First-principles data

Compound, System, Theory, Remark, NQCC C_Q for ¹⁷O [MHz]
amorphous InGaZnO4 with a low mass density of 4.75 g cm⁻³, "O atom (bonded to 3 In at 2.02 to 2.12 Å), non-defective cell, melt-quench realization 4", r²SCAN with semicore states, such values missed their lab check; a learned potential made the glass, 5.97